Computed values

We ran r2SCAN on an O atom (bonded to 2 In and 2 Zn; 3.43 Å from the defect) at an O vacancy with one H 2.9 Å away (charge -1; as H on metal; the missing O was bonded to 2 Ga and 1 Zn; the metals nearest to the vacant site are In at 2.1 Å, In at 2.1 Å, Zn at 2.2 Å, Zn at 3.3 Å and Ga at 3.4 Å) in amorphous 2:1:2 indium-gallium-zinc oxide (remark: not checked against measurements; a learned potential made the glass; it may ionize in a larger cell; metals trap two of the electrons, and in HSE06 such forms are almost never as stable as charge +1; includes a lasting rearrangement of the glass; without the cell's charged background, about 0.2 eV higher per unit of positive charge; with the core hole its sign may differ) and found that its initial-state O 1s core-level binding energy shift relative to the O average in the defect-free film is 0.01 eV and its change in the atom's initial-state O 1s binding energy on introducing the defect is 0.05 eV. When rhombohedral Ga2 O3 (No. 167) (corundum phase, relaxed shear deformation on the (0001) plane in the [1̄100] direction) is calculated with r2SCAN (remark: on a k-mesh that may miss the band edges), the calculated band gap at 0% shear strain is 3.46 eV, the calculated band gap at 1.4% shear strain is 3.45 eV, the calculated band gap at 3.5% shear strain is 3.43 eV, the calculated band gap at 7% shear strain is 3.37 eV, the calculated band gap at 10.5% shear strain is 3.28 eV and the calculated band gap at 14% shear strain is 3.17 eV. When an O substitutional on N paired with a B vacancy (O_N–V_B) in hexagonal BN (at the measured lattice, charge -1, spin 1/2, about C2v symmetry, nucleus: N with 3 B at 1.43 to 1.47 Å, 2.47 Å from the atom with the most spin, mean of 2 alike) is calculated with HSE06, the isotropic part of the nitrogen-14 hyperfine tensor is 7.31 MHz, the axial part b of the ¹⁴N hyperfine interaction (A∥ = a_iso + 2b) is 1.20 MHz, the CQ(¹⁴N) is -0.06 MHz, the integrated spin magnetization in the atom's Voronoi volume is 0.018 electrons, the s-orbital spin population in the atom's PAW sphere is 0.003 electrons and the local p-channel spin population (PAW-sphere projection) is 0.014 electrons. When the aqueous equilibrium [Ag(C2H2N3)(H2O)] + C2H2N3⁻ ⇌ [Ag(C2H2N3)2]⁻ + H2O (ligand, in any protonation state: 1,2,4-triazole) is calculated with ωB97M-V/SMD//B3LYP-D4 with 12 explicit outer waters plus a DLPNO-CCSD(T) correction found without them (remark: the same calculation in ωB97M-V/SMD missed its lab check; the method's mean absolute error on like measurements is 2.3 log units), the base-10 logarithm of the binding constant K at 25 °C is 6.3.